First-principles data

crystal	space group	system	experiment	functional	remark	result
Re2O7	P212121	-	-	r2SCAN meta-GGA	-	net magnetic moment μ 0.00 μB per atom
MgB$_{2}$C$_{2}$ (100) surface	Pbcn	-	-	r2SCAN meta-GGA	-	r2SCAN E$_{ads}$(CH$_{4}$, molecular) -0.27 eV
Cu$_{16}$AuIn$_{8}$Al$_{7}$S$_{32}$	P$\bar{4}$	-	-	r2SCANh	the magnetic order is undecided	maximum local moment m$_{max}$ 0.21 Bohr magnetons; magnetization 0.02 T
mercury indium sulfide (HgIn$_{2}$S$_{4}$)	Fd$\bar{3}$m	-	-	r2SCAN meta-GGA	-	G 23 GPa; modulus of elasticity in tension 62 GPa
spinel MgGa2O4	Fd-3m	-	density = 5.298 g/cm³ (spinel, X-ray density)	HSE06 hybrid DFT	-	computed direct band gap 5.15 eV; computed electronic band gap E$_{g}$ with SOC included 5.14 eV; ρ$_{calc}$ 5.22 g/cm^3; decomposition energy (negative if stable) 17 meV/atom
Ba$_{13}$Au$_{14}$Bi$_{14}$ intermetallic	P$\bar{3}$	-	-	r2SCAN meta-GGA	-	cell volume per atom 33.9 Å3/atom
Mg3NiSi4P8	C2	-	-	r2SCAN meta-GGA	-	bulk modulus K 82 GPa
Sc$_{2}$Ti$_{11}$Mo$_{8}$Pt$_{3}$B$_{24}$	Pmmm	-	-	r2SCAN meta-GGA	-	decomposition energy (negative if stable) 41 meV/atom; cohesive energy per atom 6.54 eV per atom; DOS at the Fermi level 0.37 per eV per atom
iron zirconium ruthenium telluride (FeZr$_{4}$Ru$_{3}$Te$_{4}$)	Pm	-	-	r2SCAN+rVV10	-	net magnetic moment μ 0.00 μB per atom
Pd$_{4}$Pb intermetallic	I4/m	-	-	r2SCAN meta-GGA	-	formation enthalpy -0.24 eV per atom
RbKNb2O6	P4mm	(111) surface	-	r2SCAN meta-GGA	may be polar	E$_{surf}$ 1.17 J/m^2
Y2O2Te	I4/mmm	-	-	r2SCAN+rVV10	-	ρ$_{calc}$ 5.90 g/cm^3; decomposition energy (negative if stable) -123 meV/atom; cohesive energy per atom 6.66 eV per atom
barium aluminate (BaAl$_{2}$O$_{4}$)	R$\bar{3}$m	(0001)-oriented surface	-	the study of adsorption in HSE06 (starting from r2SCAN's structures)	-	E$_{ads}$(F) from HSE06 1.75 eV
nickel manganese oxide (Ni$_{9}$MnO$_{10}$)	C2/m	-	-	r2SCAN+U	-	G 103 GPa; modulus of elasticity in tension 264 GPa
calcium cadmium cobalt fluoride (CaCdCo$_{6}$F$_{16}$)	I422	-	-	r2SCAN+U	-	net magnetic moment μ 0.25 μB per atom
Ti$_{8}$C$_{3}$N$_{4}$	I4/mmm	-	-	r2SCAN meta-GGA	-	cell volume per atom 10.3 Å3/atom